Simulation summary

| compound | space group | system | method | remark | result |
|---|---|---|---|---|---|
| scandium monosilicide | Cmcm, no. 63 | O interstitial adjacent to a vacancy on the Sc sublattice, in a hole beside the vacant site | RPBE | not checked against measurements | formation energy relative to the most stable O site in the extreme Sc-rich limit, where a native defect has zero formation energy 5.32 eV; formation energy relative to the most stable O site in the extreme Si-rich limit, where a native defect has zero formation energy 0.72 eV; relative formation energy of O (most stable site = 0) at chemical potentials midway between the two limits 2.35 eV |
| Al2Ti | Cmmm, no. 65 | O interstitial adjacent to a vacancy on the Al sublattice, Al vacancy on the 2d site, a < b | RPBE | not checked against measurements | formation energy relative to the most stable O site in the extreme Al-rich limit, where a native defect has zero formation energy 1.15 eV; formation energy relative to the most stable O site in the extreme Ti-rich limit, where a native defect has zero formation energy 0.45 eV; relative formation energy of O (most stable site = 0) at chemical potentials midway between the two limits 0.80 eV |
| Al2Y | Fd-3m, no. 227 | O interstitial adjacent to a vacancy on the Y sublattice | r²SCAN | not checked against measurements | formation energy relative to the most stable O site in the extreme Al-rich limit, where a native defect has zero formation energy 0.19 eV; formation energy relative to the most stable O site in the extreme Y-rich limit, where a native defect has zero formation energy 2.88 eV; relative formation energy of O (most stable site = 0) at chemical potentials midway between the two limits 1.54 eV |
| Zr4Al3 | P6/mmm, no. 191 | O interstitial adjacent to a vacancy on the Zr sublattice, Zr(2d) vacancy | PBEsol | not checked against measurements; a lower pair with a displaced host atom isn't counted; only metastable, as the same atoms are lower as a pair | formation energy relative to the most stable O site in the extreme Zr-rich limit, where a native defect has zero formation energy 3.73 eV; formation energy relative to the most stable O site in the extreme Al-rich limit, where a native defect has zero formation energy 2.54 eV; relative formation energy of O (most stable site = 0) at chemical potentials midway between the two limits 3.14 eV |
| Al3Hf | I4/mmm | interstitial O next to a vacancy of Hf, D022 structure | r²SCAN | not checked against measurements | formation energy relative to the most stable O site in the extreme Al-rich limit, where a native defect has zero formation energy 0.00 eV; formation energy relative to the most stable O site in the extreme Hf-rich limit, where a native defect has zero formation energy 1.71 eV; relative formation energy of O (most stable site = 0) at chemical potentials midway between the two limits 0.50 eV |
| Zr3Al | Pm-3m, no. 221 | O interstitial adjacent to a vacancy on the Zr sublattice | RPBE | not checked against measurements | formation energy relative to the most stable O site in the extreme Zr-rich limit, where a native defect has zero formation energy 1.66 eV; formation energy relative to the most stable O site in the extreme Al-rich limit, where a native defect has zero formation energy 1.27 eV; relative formation energy of O (most stable site = 0) at chemical potentials midway between the two limits 1.47 eV |